{"compound": "Cl interstitial in amorphous InGaZnO4", "system": "at a site where it rests at charge -1 as a chloride ion, with Cl bonded to In at 2.58 Å, Fermi level at the conduction band minimum, against ½Cl2", "method": "HSE", "remark": "a learned potential made the glass; not checked against measurements; one site in one model", "formation energy (charge -1) [eV]": -1.29}
{"compound": "surface-bound SiFI2 on silicon-terminated tetragonal MoSi2(112)", "method": "r2SCAN+rVV10//rev-vdW-DF2", "remark": "the same calculation in rev-vdW-DF2 missed its lab check", "formation energy (against HF(g), SiH4(g), HI(g) and H2(g)) [eV]": -4.10}
{"compound": "atomic N adsorbed on Ru(0001) precovered with 1.9 (EtCp) per nm²", "system": "1.59 nm² cell", "method": "r2SCAN+rVV10//rev-vdW-DF2", "remark": "the same calculation in rev-vdW-DF2 missed its lab check on clean surfaces", "formation energy (against NH3(g) and H2(g)) [eV]": -0.27}
{"compound": "SiI2OC(CH3)(CHC(CH3)(O)) adsorbed on Si-terminated MnP-type RhSi(011) (axes b < a < c)", "method": "r2SCAN+rVV10//rev-vdW-DF2", "remark": "the same calculation in rev-vdW-DF2 missed its lab check", "formation energy (against CH4(g), H2O(g), SiH4(g), HI(g) and H2(g)) [eV]": 0.39}
{"compound": "self-trapped holes (a peroxide at charge +2) in amorphous In-Ga oxide (In:Ga = 3:1)", "system": "on atoms within a few Å of an O site at the top of the valence band, originally bonded to Ga at 2.03 Å, In at 2.08 Å, In at 2.08 Å, Fermi level at the conduction band minimum, against the perfect film", "method": "DD-PBE0", "remark": "a learned potential made the glass; not checked against measurements, and a related check on crystals missed; one site in one model", "formation energy (charge +2) [eV]": 2.99}
{"compound": "cyclo[CCHCHCHCH](ads) on Al3Ta(110), Al-terminated", "method": "optB88-vdW//rev-vdW-DF2", "remark": "the same calculation in rev-vdW-DF2 missed its lab check", "formation energy (against CH4(g) and H2(g)) [eV]": 5.65}
{"compound": "N-precovered Mo(110) (10.7 N per nm²) with adsorbed MoI2", "system": "surface cell area 1.12 nm²", "method": "optB88-vdW//rev-vdW-DF2", "remark": "the same calculation in rev-vdW-DF2 missed its lab check on clean surfaces; the surface itself rearranges; the layer has a lower arrangement that the search missed", "formation energy (against Mo(s), HI(g) and H2(g)) [eV]": -3.57}
{"compound": "ring-C5 adsorbed on Rh(211)", "system": "ring-C5: a ring of bare carbon atoms", "method": "RPBE//rev-vdW-DF2", "remark": "the same calculation in rev-vdW-DF2 missed its lab check; the surface itself rearranges", "formation energy (against CH4(g) and H2(g)) [eV]": 10.61}
{"compound": "SiBr2I adsorbed on Si-terminated Mo5Si3(110)", "method": "rev-vdW-DF2", "remark": "this method missed its lab check", "formation energy (against HBr(g), SiH4(g), HI(g) and H2(g)) [eV]": -3.80}
{"compound": "interstitial H near the interface of monoclinic HfO2(001) on amorphous SiO2", "system": "5.6 Å into the monoclinic HfO2 from interface 2, bonded to 1 O at charge +1, bonded to 3 Hf at charge -1, Fermi level at the VBM of monoclinic HfO2, against H2 molecules", "method": "r²SCAN", "remark": "one site in one model; not checked against measurements", "formation energy (charge +1) [eV]": -1.87}
{"compound": "BC adsorbed on the Si-terminated TaSi2(10-12) surface", "method": "rev-vdW-DF2", "remark": "this method missed its lab check", "formation energy (against BH3(g), CH4(g) and H2(g)) [eV]": 0.36}
{"compound": "O-site N in amorphous In-Ga mixed oxide ([In]:[Ga] = 1:1)", "system": "O site with bonds to Ga (1.90, 1.92 Å) and In (2.24 Å) before defect formation, ε_F at the CBM, μ = ½E(N2) and ½E(O2)", "method": "r²SCAN", "remark": "a learned potential made the glass; not checked against measurements, and a related check on crystals missed; a single hole may be bound too weakly; one site in one model; may include the glass's own relaxation", "formation energy (charge 0) [eV]": 4.25}
{"compound": "F on O's site in amorphous In-Zn oxide (In:Zn = 1:5)", "system": "at an O site originally bonded to Zn at 1.96 Å, Zn at 1.99 Å, Zn at 2.01 Å, Zn at 2.09 Å, Fermi level at the conduction band minimum, against ½F2 and ½O2", "method": "HISS", "remark": "a learned potential made the glass; not checked against measurements; one site in one model", "formation energy (charge +1) [eV]": -0.74}
{"compound": "cyclo[CCHCHCHCH] adsorbed on Si-terminated ZrSi2(021) (axes c < a < b)", "method": "r2SCAN+rVV10//rev-vdW-DF2", "remark": "the same calculation in rev-vdW-DF2 missed its lab check", "formation energy (against CH4(g) and H2(g)) [eV]": 5.79}
{"compound": "two H at a single O vacancy site in amorphous In Ga Zn oxide with In, Ga and Zn in the atomic ratio 10:1:1", "system": "averaged over sites, Fermi level at E_C, chemical potentials from ½O2 and ½H2", "method": "HSE", "remark": "a learned potential made the glass; not checked against measurements", "formation energy (charge +2) [eV]": 1.65, "formation energy (charge 0) [eV]": 3.74}
{"compound": "fluorine incorporated in place of oxygen in an amorphous oxide of In, Ga and Zn in the atomic ratio 2:1:3", "system": "O site with d(O–Ga) = 1.87 Å and d(O–Zn) = 1.97, 2.02, 2.20 Å in the defect-free cell, ε_F at CBM, μ = ½E(F2) and ½E(O2)", "method": "HSE", "remark": "a learned potential made the glass; not checked against measurements; one site in one model", "formation energy (charge +1) [eV]": -1.30}
{"compound": "nitrogen incorporated in place of oxygen in an amorphous oxide of In, Ga and Zn in the atomic ratio 3:1:2", "system": "O site, originally CN = 3 with r(O–In) = 2.07, 2.13, 2.15 Å, E_C − E_F = 0, w.r.t. ½N2 and ½O2", "method": "HSE06 (relaxed in HSE06)", "remark": "a learned potential made the glass; not checked against measurements, and a related check on crystals missed; one site in one model", "formation energy (charge 0) [eV]": 4.59, "formation energy (charge -1) [eV]": 4.93}
{"compound": "interstitial molecular N2 in amorphous In-Ga-Zn-O with In:Ga:Zn of 1:3:2", "system": "void-adjacent site where it sits as molecular N2 in charge state 0, neither N bonded to a metal, E_F at the CBM, relative to N2 gas", "method": "HISS", "remark": "a learned potential made the glass; not checked against measurements; without dispersion; one site in one model", "formation energy (charge 0) [eV]": 1.28}
{"compound": "O vacancy in the vicinity of the a-InGaZn4O7/a-HfO2 interface", "system": "distance to interface 1 = 4.0 Å, in a-InGaZn4O7, neighbors 1 × In, 3 × Zn, E_F − E_VBM(a-InGaZn4O7) = 0, μ from the O2 molecule", "method": "HSE", "remark": "one site in one model; a nearby site is lower; a lower state of another sort isn't counted; not converged with the cell's size; a lower structure may be missing; not checked against measurements", "formation energy (charge +2) [eV]": -1.49}
{"compound": "Si-terminated IrSi(011) slab (axes b < a < c) carrying adsorbed IrH", "method": "r2SCAN+rVV10//rev-vdW-DF2", "remark": "the same calculation in rev-vdW-DF2 missed its lab check", "formation energy (against Ir(s) and H2(g)) [eV]": 0.55}
{"compound": "CH2CCHC(ads) on IrAl(110) with Al/Ir termination", "method": "RPBE//rev-vdW-DF2", "remark": "the same calculation in rev-vdW-DF2 missed its lab check", "formation energy (against CH4(g) and H2(g)) [eV]": 6.49}
{"compound": "MoF2 adsorbed on the Si-terminated Mo3Si(110) surface", "method": "rev-vdW-DF2", "remark": "this method missed its lab check", "formation energy (against Mo(s), HF(g) and H2(g)) [eV]": -1.17}
{"compound": "Ti(CH3C(CH2)CH3)(N(CH3)2)2Cl adsorbed on Al-terminated Al3Ti(110)", "method": "rev-vdW-DF2", "remark": "this method missed its lab check", "formation energy (against Ti(s), CH4(g), NH3(g), HCl(g) and H2(g)) [eV]": 2.59}
{"compound": "oxygen vacancy close to the interface between amorphous Al2O3 and (-201) β-Ga2O3", "system": "3.4 Å into the amorphous Al2O3 from interface 2, at a site bonded to 3 Al, Fermi level at the VBM of β-Ga2O3, against O2 molecules", "method": "HSE", "remark": "one site in one model; not checked against measurements", "formation energy (charge +1) [eV]": 2.92, "formation energy (charge 0) [eV]": 6.67}